Simulation summary

## the product complex of the gas-phase protolysis GaF3 + HBr → GaBrF2 + HF, singlet
PW6B95-D3(BJ)//ωB97X-D3(BJ) results
remark: not checked against measurements
enthalpy at 298 K with respect to the infinitely separated reactants: -92.8 kJ mol⁻¹

## intermediate in the gas-phase ligand-exchange reaction VCl$_{4}$ + AlI$_{3}$ → VCl$_{3}$I + AlClI$_{2}$, doublet, with both the old and the new bonds, off the path
PBE0-D3(BJ)//ωB97X-D3(BJ) results
remark: not checked against measurements
enthalpy at 298 K with respect to the infinitely separated reactants: -47.9 kJ mol⁻¹

## the product complex of the gas-phase ligand exchange GaF3 + In(CH3)3 → Ga(CH3)F2 + In(CH3)2F, singlet
PBE0-D3(BJ)//ωB97X-D3(BJ) results
remark: not checked against measurements
enthalpy at 298 K with respect to the infinitely separated reactants: -250.4 kJ mol⁻¹

## pre-reaction complex of the gas-phase protolysis AlF$_{3}$ + CH$_{3}$CH$_{2}$OH → Al(CH$_{3}$CH$_{2}$O)F$_{2}$ + HF, singlet
ωB97M-V//ωB97X-D3(BJ) results
remark: not checked against measurements
enthalpy at 298 K with respect to the infinitely separated reactants: -147.7 kJ mol⁻¹

## pre-reaction adduct for gas-phase formation of W(NH$_{2}$)F$_{5}$ and SiF(OSiH$_{3}$)$_{3}$ from WF$_{6}$ and Si(NH$_{2}$)(OSiH$_{3}$)$_{3}$, singlet; second reactant: a molecular model of an amino group on oxide; surface modeled: silicon oxynitride
PBE0-D3(BJ)//ωB97X-D3(BJ) results
remark: not checked against measurements
enthalpy at 298 K with respect to the infinitely separated reactants: -31.6 kJ mol⁻¹

## the product complex of the gas-phase abstraction V(N(CH3)2)4 + OH → V(CH3NCH2)(N(CH3)2)3 + H2O, triplet
PBE0-D3(BJ)//ωB97X-D3(BJ) results
remark: not checked against measurements
enthalpy at 298 K with respect to the infinitely separated reactants: -171.3 kJ mol⁻¹

## reactant complex of the gas-phase abstraction TaH3Cp2 + Br → TaH2Cp2 + HBr, doublet
PW6B95-D3(BJ)//ωB97X-D3(BJ) results
remark: not checked against measurements; strong spin-orbit coupling is left out
enthalpy at 298 K with respect to the infinitely separated reactants: 2.5 kJ mol⁻¹

## the reactant complex of the gas-phase abstraction Ir(acac)(CO)2 + F → Ir(CH3C(O)CHC(CH2)O)(CO)2 + HF, doublet; acac: acetylacetonate
PBE0-D3(BJ)//ωB97X-D3(BJ) results
remark: not checked against measurements
enthalpy at 298 K with respect to the infinitely separated reactants: -198.3 kJ mol⁻¹

## reactant complex of the gas-phase ligand exchange MoH2Cp2 + Al(N(CH3)2)3 → MoH(N(CH3)2)Cp2 + AlH(N(CH3)2)2, singlet
ωB97M-V//ωB97X-D3(BJ) results
remark: not checked against measurements
enthalpy at 298 K with respect to the infinitely separated reactants: -61.3 kJ mol⁻¹

## the reactant complex of the gas-phase abstraction Ru(chd)(CO)3 + F → Ru(cyclo[CH2CHCHCHCHCH])(CO)3 + HF, doublet; chd: 1,3-cyclohexadiene
r2SCAN-D4//ωB97X-D3(BJ) results
remark: not checked against measurements
enthalpy at 298 K with respect to the infinitely separated reactants: -244.1 kJ mol⁻¹

## intermediate of the gas-phase ligand exchange Ru(CH2CHCH2)2(cod) + AlCl3 → Ru(CH2CHCH2)(cod)Cl + Al(CH2CHCH2)Cl2, singlet, with both the old and the new bonds; cod: 1,5-cyclooctadiene
PBE0-D3(BJ)//ωB97X-D3(BJ) results
remark: not checked against measurements
enthalpy at 298 K with respect to the infinitely separated reactants: -58.5 kJ mol⁻¹

## the reactant complex of the gas-phase oxygen transfer IrCp + N2O → IrOCp + N2, triplet
ωB97M-V//ωB97X-D3(BJ) results
remark: not checked against measurements; strong spin-orbit coupling is left out
enthalpy at 298 K with respect to the infinitely separated reactants: -106.1 kJ mol⁻¹

## an intermediate of the gas-phase insertion WF6 + GeH2 → W(GeH2F)F5, singlet, with both the old and the new bonds
PW6B95-D3(BJ)//ωB97X-D3(BJ) results
remark: not checked against measurements
enthalpy at 298 K with respect to the infinitely separated reactants: -64.0 kJ mol⁻¹

## NiCl2·(CH3)2NNH2 reactant complex preceding gas-phase protolysis to Ni(CH3N(CH3)NH)Cl + HCl, in the S = 1 spin state
PBE0-D3(BJ)//ωB97X-D3(BJ) results
remark: not checked against measurements
enthalpy at 298 K with respect to the infinitely separated reactants: -134.3 kJ mol⁻¹

## the reactant complex of the gas-phase protolysis WO2Cl2 + CH3SH → WO2(CH3S)Cl + HCl, singlet
PW6B95-D3(BJ)//ωB97X-D3(BJ) results
remark: not checked against measurements
enthalpy at 298 K with respect to the infinitely separated reactants: -42.8 kJ mol⁻¹

## product complex of the gas-phase oxygen transfer IrCl(CO)2 + N2O → IrOCl(CO)2 + N2, singlet
PW6B95-D3(BJ)//ωB97X-D3(BJ) results
remark: not checked against measurements; strong spin-orbit coupling is left out
enthalpy at 298 K with respect to the infinitely separated reactants: -50.0 kJ mol⁻¹